Simulation summary

DFT (r2SCAN) predicts that CaEuSc2O5 (Cmcm) has a net moment of 0.00 μB per atom.

DFT (r2SCAN) gives Sr2YbNbO6 (P21/c) a net moment of 0.00 μB per atom.

DFT (r2SCAN) predicts that Mn3Ru3Si2P (P-62m) has a net moment of 1.43 μB per atom.

DFT (r2SCAN) gives Fe8Rh11 (I4/mmm) a net moment of 2.06 μB per atom.

DFT (r2SCAN) gives La3Pd3SnP2 (P63/mmc) a net moment of 0.00 μB per atom.

r2SCAN+U gives Ca3Fe2O5Br2 (I4/mmm) a net moment of 0.00 μB per atom.

r2SCAN+rVV10 predicts that CaH2B2O5 (Pmn21) has a net moment of 0.00 μB per atom.

r2SCAN+rVV10 gives RbAg3S2 (C2/m) a net moment of 0.00 μB per atom.

r2SCAN+U predicts that Cr2Si2O7 (P-31m) has a net moment of 0.00 μB per atom.

r2SCAN+U predicts that CaUF6 (P2_1/m) (remark: the magnetic order is undecided) has a net moment of 0.00 μB per atom.

DFT (PBE) gives Li3ScCu3Al2 (P3m1) a net moment of 0.00 μB per atom.

DFT (r2SCAN) gives LaYIr4 (R-3m) a net moment of 0.00 μB per atom.

r2SCAN+rVV10 predicts that stannite Cu2ZnSiTe4 (I-42m) has a net moment of 0.00 μB per atom.

r2SCAN+rVV10 predicts that ordered Sc2I1.5Cl1.5 (Cm) has a net moment of 0.00 μB per atom.

DFT (PBE) gives Rb2HfSb2 (Ibam) a net moment of 0.00 μB per atom.

DFT (r2SCAN) gives LuNi2In (Fm-3m) a net moment of 0.00 μB per atom.

r2SCAN+rVV10 predicts that LaOsSi (P4/nmm) has a net moment of 0.00 μB per atom.

DFT (r2SCAN) predicts that Sr3Tb2Si3O12 (Ia-3d) (remark: 4f moments left out) has a net moment of 0.00 μB per atom.

DFT (r2SCAN) gives AgTaTe3 (Cmcm) a net moment of 0.00 μB per atom.

DFT (r2SCAN) predicts that CsCu3O2 (P-3m1) has a net moment of 0.00 μB per atom.

r2SCAN+rVV10 predicts that BaTbCuS3 (Cmcm) (remark: 4f moments left out) has a net moment of 0.00 μB per atom.

DFT (PBE) predicts that GeTa2O7 (Cc) has a net moment of 0.00 μB per atom.

DFT (r2SCAN) predicts that Sr4Ni2Cr2O11 (C2/m) has a net moment of 0.00 μB per atom.

DFT (r2SCAN) gives AgIO4 (I41/a) a net moment of 0.00 μB per atom.